Simulation summary

The Vac(Se)× defect (site 3 of 7) in MoSSe7W3 (Pm, no. 6) (24-atom cell, from the pure elements) was studied in rVV10, where its formation energy equals 2.8 eV.